formula & space group & system & functional & remark & result & experiment \\
\hline
ScAl$_{5}$N$_{6}$ & P3m1, no. 156 & - & M11-L & - & theoretical E$_{g}$^dir 3.356 eV & - \\
LuInSi2O7 & C2 & - & PET-OMAD-S (machine-learned potential) & - & elastic Debye temperature θ$_{D}$ 465.5 K & - \\
ZrSnSe3Te & P3m1 & on the lattice of ZrPtSe3Te & HISS & - & DOS within ~0.2 eV of E$_{F}$ 0.095 states/eV per atom & - \\
Ag2GeO3 & Cc & - & PBEsol & - & volume per atom 14.8 Å^3/atom & - \\
TiCu$_{2}$Sb & P4/mmm, no. 123 & - & r²SCAN & - & volume per atom 15.3 Å^3/atom & - \\
Ag$_{3}$TaSe$_{4}$ & P$\bar{4}$3m, no. 215 & - & optB88-vdW & - & enthalpy of formation -0.36 eV/atom & - \\
BeS & P$\bar{3}$m1, no. 164 & - & HSE06+D3 & - & theoretical E$_{gap}$ 4.64 eV & BeS (F-43m): band gap = 5.5 eV \\
VW$_{2}$CN$_{2}$ & C2, no. 5 & - & HSE06 & - & volume per atom 9.6 Å^3/atom & - \\
Hg$_{6}$S$_{3}$SeTe$_{2}$ & C2/m, no. 12 & - & r²SCAN & - & DOS within ~0.4 eV of E$_{F}$ 0.418 states/eV per atom & - \\
SrCaAg$_{4}$S$_{4}$ & C2/m, no. 12 & - & PBEsol & - & incompressibility 68 GPa & - \\
InGa$_{2}$P$_{2}$Sb & Imm2, no. 44 & -2.25% [010] uniaxial strain & HSE06 & - & maximum distance from Ga to its first-shell neighbors 2.584 Å; average transverse strain 0.541 % & - \\
Cu$_{4}$Hg$_{2}$SiGeS$_{8}$ & Pm, no. 6 & -1% [100] uniaxial strain & HSE06 & - & theoretical E$_{gap}$ 1.48 eV & - \\
θ-Al2O3 & C2/m & -1.5% uniaxial strain along [010] & r²SCAN+rVV10 & - & strain energy 2.534 meV/atom; axial stress under uniaxial loading (tensile positive) -5.874 GPa & - \\
CsYSSe & R3m, no. 160 & - & PBEsol & - & CBM effective mass 0.51 m_e & - \\
Zr$_{2}$CoSi$_{2}$ & C2/m, no. 12 & -1% [100] uniaxial strain & AM05 & - & theoretical E$_{gap}$ 0.00 eV & - \\
Sc$_{4}$AgAl$_{3}$ & Pmmm, no. 47 & - & r²SCAN & - & enthalpy of formation -0.44 eV/atom & - \\
GeSnO$_{3}$ & R$\bar{3}$, no. 148 & - & PBEsol & without LO-TO splitting & top zone-centre optical mode 600 cm⁻¹ & - \\
K$_{2}$NaLiTeSe & I2$_{1}$2$_{1}$2$_{1}$, no. 24 & - & HSE06 & doubtful: it includes the strain energy of another functional's geometry & K$_{2}$NaLiTe$_{2}$–K$_{2}$NaLiSe$_{2}$ mixing energy (P$\bar{4}$m2 endmembers as reference) 10.87 meV/atom & - \\
MgHfIrTl & F$\bar{4}$3m, no. 216 & - & PBEsol & - & theoretical E$_{gap}$ 0.70 eV & - \\
SrPtNi & Imma, no. 74 & - & PBEsol & - & incompressibility 113 GPa & - \\
YNi2Zn & R-3m & - & TPSS & - & theoretical E$_{gap}$ 0.00 eV & - \\
ordered Sn$_{0.125}$Ge$_{0.625}$Si$_{0.25}$ & Pmm2, no. 25 & - & r²SCAN & without LO-TO splitting & top zone-centre optical mode 396 cm⁻¹ & - \\
Cs$_{2}$CaCd$_{2}$S$_{4}$ & C2/m, no. 12 & -1.2% [100] uniaxial strain & HISS+SOC & - & theoretical E$_{gap}$ 3.46 eV & - \\
LaAuSn & P63mc & - & vdW-DF & - & volume per atom 28.1 Å^3/atom & - \\
RbLiCd$_{3}$O$_{4}$ & Cm, no. 8 & - & LDA & doubtful: it includes the strain energy of another functional's geometry & enthalpy of formation -1.44 eV/atom & - \\
HgMg$_{3}$S$_{2}$Te$_{2}$ & R3m, no. 160 & - & r²SCAN & - & lowest zone-center optical phonon frequency (negative if imaginary) 21.67 cm⁻¹ & - \\
Ba$_{2}$AuAs & Fm$\bar{3}$m, no. 225 & lattice fixed to that of Ba$_{2}$AuSb & HISS+SOC & - & lowest zone-center optical phonon frequency (negative if imaginary) 43.33 cm⁻¹ & - \\
AlIn2AuO6 & P-1 & - & HSE06 & - & volume per atom 11.2 Å^3/atom & - \\
HfZrS3Se & Pm & +2% uniaxial strain along [001] & LDA & - & strain energy 3.575 meV/atom; axial stress under uniaxial loading (tensile positive) 2.638 GPa & - \\
Ge2As2Te5 & P-3m1 & - & r²SCAN+rVV10 & - & volume per atom 27.4 Å^3/atom & - \\
B$_{3}$AlAsSb$_{3}$ & R3m, no. 160 & lattice fixed to that of B$_{3}$AlPSb$_{3}$ & PET-OMAD-S (machine-learned potential) & - & lowest zone-center optical phonon frequency (negative if imaginary) 54.13 cm⁻¹ & - \\
Ca$_{2}$Zn$_{4}$S$_{2}$TeSe$_{3}$ & C2, no. 5 & - & PBEsol & - & enthalpy of formation -0.97 eV/atom & - \\